Computed values

crystal & symmetry & system & functional & remark & result \\
\hline
Rb$_2$VCl$_3$F & Immm & ε_[001] = +2.4%, uniaxial & PBEsol & not the ground state & largest spin moment on one atom 2.314 μB; energy relative to the unstrained cell 1.773 meV/atom; uniaxial stress, positive in tension 0.895 GPa \\
Mg$_2$VI$_6$ & P$\bar{3}$1m & - & r2SCAN+D3(BJ)-ATM & - & largest spin moment on one atom 2.783 μB \\
Na$_2$MoOBr$_5$ & I4mm & - & DD-PBE0 & not the ground state & largest spin moment on one atom 0.510 μB \\
CoSnCl$_5$F & P1 & - & HSEsol & - & largest spin moment on one atom 2.665 μB; energy of mixing from CoSnF6 and CoSnCl6 in the R-3 structure 35.68 meV/atom \\
CaReBr$_5$Cl & P1 & using the CaMnBr$_5$Cl cell parameters & HSE06 & - & largest spin moment on one atom 2.142 μB \\
Eu$_2$FeH$_6$ & Fm$\bar{3}$m & +0.5% equibiaxial strain in (001) & PBEsol & - & largest spin moment on one atom 6.555 μB; energy relative to the unstrained cell 0.142 meV/atom; mean in-plane stress, positive in tension 0.763 GPa \\
CuCd$_2$As$_2$O$_8$ & P$\bar{1}$ & - & PBEsol & - & largest spin moment on one atom 0.615 μB \\
LiScNiGe & F-43m & on the lattice of LiScNiSi & mBEEF & - & largest spin moment on one atom 0.000 μB \\